Calculated properties

A neutral zinc vacancy defect in Mg3Zn2O5 (magnesium zinc oxide) (R-3m, no. 166) (40-atom cell) was studied in r2SCAN+D3(BJ)-ATM, where its net magnetic moment of the simulation cell (spin only) equals 2 Bohr magnetons and its largest single-site spin moment (m_max) equals 0.280 Bohr magnetons. P substituting for Se in a sheet of HfSe2 (under -0.8% of biaxial strain in its plane, 7.14% P) was studied in DFT (PBEsol) (remark: doubtful), where its net magnetic moment of the simulation cell (spin only) equals 0.378 Bohr magnetons and its largest single-site spin moment (m_max) equals 0.019 Bohr magnetons. A neutral nitrogen vacancy defect (site 5 of 8) in GeSi5N8 (Pm, no. 6) (28-atom cell) was studied in DFT (LDA) (remark: doubtful), where its net magnetic moment of the simulation cell (spin only) equals 0.499 Bohr magnetons and its largest single-site spin moment (m_max) equals 0.166 Bohr magnetons. Within PBEsol+D3, arsenic substituting for sulfur in Zn2SSe (P3m1, no. 156) (under +1% of biaxial strain in the (0001) plane, 1 in 9) (remark: doubtful) is found to have a net magnetic moment of the simulation cell (spin only) of 0.228 Bohr magnetons and a largest single-site spin moment (m_max) of 0.071 Bohr magnetons. Within DFT (PBEsol), a neutral Cs vacancy in alpha-CsCl (Pm-3m) (32-atom cell) (remark: doubtful: the moment doesn't fit the electron count, so bands are partly filled on this k-mesh) is found to have a net magnetic moment of the simulation cell (spin only) of 0.779 Bohr magnetons and a largest single-site spin moment (m_max) of 0.056 Bohr magnetons. Within DFT (PBEsol), magnesium substituting for lithium in ferroelectric LiTaO3 (1 in 8) (remark: doubtful) is found to have a net magnetic moment of the simulation cell (spin only) of 0.159 Bohr magnetons and a largest single-site spin moment (m_max) of 0.036 Bohr magnetons. A neutral strontium vacancy defect in SrTiO3 (strontium titanium oxide) (P4mm, no. 99) (40-atom cell) was studied in PBEsol+U (remark: doubtful: the moment doesn't fit the electron count, so bands are partly filled on this k-mesh), where its net magnetic moment of the simulation cell (spin only) equals 1.384 Bohr magnetons and its largest single-site spin moment (m_max) equals 0.077 Bohr magnetons. Magnesium substituting for aluminum (next to 3 As and 1 P) in Ga3Al3P2As4 (P3m1, no. 156) (8.33% Mg) was studied in DFT (PBE) (remark: doubtful: the moment doesn't fit the electron count, so bands are partly filled on this k-mesh), where its net magnetic moment of the simulation cell (spin only) equals 0.526 Bohr magnetons and its largest single-site spin moment (m_max) equals 0.045 Bohr magnetons.